GaRhNiLaSb (space group P4/nmm) / r²SCAN / main component Vzz of the EFG tensor at La 0.11 ×10²¹ V/m² / asymmetry parameter of the electric field gradient at La 0.00 / magnitude of the La quadrupole coupling constant 0.533 MHz / frequency of the uppermost La NQR line 0.114 MHz / main component Vzz of the EFG tensor at Rh -3.03 ×10²¹ V/m² / asymmetry parameter of the electric field gradient at Rh 0.00
Mg2(PO4)(OH) (space group Pnma) / r²SCAN / second-order elastic constant C11 187 GPa / second-order elastic constant C12 74.7 GPa / second-order elastic constant C13 75.0 GPa / second-order elastic constant C22 206 GPa / second-order elastic constant C23 77.8 GPa / second-order elastic constant C33 175 GPa
ZnRh5Hf6 (space group Immm) / r²SCAN / volume-specific absorption cross-section σ_abs/V of a small sphere in H₂O (400–700 nm) 20 μm²/μm³ / volume-specific absorption cross-section σ_abs/V of a small sphere in H₂O (700–1350 nm) 5.7 μm²/μm³
MoP2O8 (space group P21212) / r²SCAN+rVV10 / electron m* (∥ a) 4.3 m_e / effective electron mass in the b direction 4.4 m_e
EuO2H2Cl (space group P21/m) / r²SCAN shifted to the HSE06 gap / direct absorption onset at α = 1 μm⁻¹ 2.88 eV / computed onset energy in excess of the band gap Eg 0.06 eV / direct absorption onset at α = 10 μm⁻¹ 3.01 eV / direct absorption coefficient at 589 nm 0.00 per μm / maximum theoretical PV efficiency for a 0.5-micrometer-thick absorber (direct absorption only) 5.9 %
CrLuB4 (space group Pbam) / r²SCAN / mean Bader charge on lutetium atoms 1.74 e / mean Bader charge on chromium atoms 0.89 e / mean Bader charge on boron atoms -0.66 e
Ni3FeNb2 (space group P63/mmc) / r²SCAN / iron site moment 2.88 Bohr magnetons / nickel site moment 0.52 Bohr magnetons
SnW3(PO4)6 (space group P1) / r²SCAN+U / electron effective mass at 24° from the b axis 9.1 m_e / electron effective mass at 11° from the c axis 15 m_e / effective mass of conduction electrons along a direction inclined 11° to the reciprocal lattice vector a* 19 m_e